First-principles data

When a (110)-oriented TiTaGe₂Si₂ surface (F222, #22) (8.4 Å thick) is calculated with GGA-PBEsol, the E_vac − EF is 4.26 eV.